Calculations on Al2Ge2O7 [C2/m] with r2SCAN shifted to the HSE06 gap yield an optical absorption edge at 1 μm⁻¹ (direct transitions only) of 6.00 eV, a calculated E_onset − E_g of 0.30 eV, an optical absorption edge at 10 μm⁻¹ (direct transitions only) of 6.96 eV, a direct absorption coefficient at 589 nm of 0.00 per μm and a limiting efficiency of a 0.5-micrometre-thick solar cell based on the direct absorption spectrum of 0.0 %.
With r2SCAN+rVV10 shifted to the HSE06 gap, we obtain for PSe [P2_1/c] an optical absorption edge at 1 μm⁻¹ (direct transitions only) of 3.01 eV, a calculated E_onset − E_g of 0.10 eV, an optical absorption edge at 10 μm⁻¹ (direct transitions only) of 3.19 eV, a direct absorption coefficient at 589 nm of 0.00 per μm and a limiting efficiency of a 0.5-micrometre-thick solar cell based on the direct absorption spectrum of 4.5 %.
Calculations on BaRh2O4 [Pmmn] with r2SCAN shifted to the HSE06 gap yield an optical absorption edge at 1 μm⁻¹ (direct transitions only) of 3.40 eV, a calculated E_onset − E_g of 0.19 eV, an optical absorption edge at 10 μm⁻¹ (direct transitions only) of 3.65 eV, a direct absorption coefficient at 589 nm of 0.00 per μm and a limiting efficiency of a 0.5-micrometre-thick solar cell based on the direct absorption spectrum of 1.7 %.
With r2SCAN shifted to the HSE06 gap, we obtain for F8Pu2Zn [C2/m] an optical absorption edge at 1 μm⁻¹ (direct transitions only) of 3.83 eV, a calculated E_onset − E_g of 0.11 eV, an optical absorption edge at 10 μm⁻¹ (direct transitions only) of 7.10 eV, a direct absorption coefficient at 589 nm of 0.00 per μm and a limiting efficiency of a 0.5-micrometre-thick solar cell based on the direct absorption spectrum of 0.2 %.
Calculations on TlMgBr2Cl [P4/mmm] with r2SCAN shifted to the HSE06 gap + spin-orbit coupling yield an optical absorption edge at 1 μm⁻¹ (direct transitions only) of 4.10 eV, a calculated E_onset − E_g of 0.14 eV, an optical absorption edge at 10 μm⁻¹ (direct transitions only) of 4.64 eV, a direct absorption coefficient at 589 nm of 0.00 per μm and a limiting efficiency of a 0.5-micrometre-thick solar cell based on the direct absorption spectrum of 0.0 %.
Calculations on BeCl4CsRb [P2_1/m] with r2SCAN+rVV10 shifted to the HSE06 gap yield an optical absorption edge at 1 μm⁻¹ (direct transitions only) of 7.25 eV, a calculated E_onset − E_g of 0.28 eV, an optical absorption edge at 10 μm⁻¹ (direct transitions only) of 7.83 eV, a direct absorption coefficient at 589 nm of 0.00 per μm and a limiting efficiency of a 0.5-micrometre-thick solar cell based on the direct absorption spectrum of 0.0 %.
With r2SCAN+rVV10 shifted to the HSE06 gap, we obtain for AgCaCl5K2 [Cmc2_1] an optical absorption edge at 1 μm⁻¹ (direct transitions only) of 4.75 eV, a calculated E_onset − E_g of 0.13 eV, an optical absorption edge at 10 μm⁻¹ (direct transitions only) of 6.64 eV, a direct absorption coefficient at 589 nm of 0.00 per μm and a limiting efficiency of a 0.5-micrometre-thick solar cell based on the direct absorption spectrum of 0.0 %.
With r2SCAN+U shifted to the HSE06 gap, we obtain for CuMg30NiO32 [P4/mmm] an optical absorption edge at 1 μm⁻¹ (direct transitions only) of 4.45 eV, a calculated E_onset − E_g of 1.21 eV, an optical absorption edge at 10 μm⁻¹ (direct transitions only) of 8.08 eV, a direct absorption coefficient at 589 nm of 0.00 per μm and a limiting efficiency of a 0.5-micrometre-thick solar cell based on the direct absorption spectrum of 0.1 %.